Simulation summary

Formula & Symmetry & Functional & Bulk elastic modulus [GPa] \\
\hline
Hf$_{2}$Fe$_{2}$Cu & No. 15 & PET-OMat-S (machine-learned potential) & 149 \\
Ca$_{2}$ZnNAs & No. 123 & PET-OMAD-S (machine-learned potential) & 74 \\
Ta$_{2}$Ti$_{3}$WRu$_{6}$ & No. 71 & PET-OMat-S (machine-learned potential) & 228 \\
MgCd$_{3}$S$_{3}$Se & No. 8 & PET-OMAD-S (machine-learned potential) & 57 \\